r²SCAN run on Sr₂CuMnO₃S (P4/nmm), (001)-oriented surface, O termination above Sr finished: tensile surface stress averaged over directions = 1.4 N/m